Calculated properties

compound & space group & case & functional & ionization energy [eV] \\
\hline
MgHgTe2 (110) surface & I-42d & 6.8 Å thick film & HISS & 6.0 \\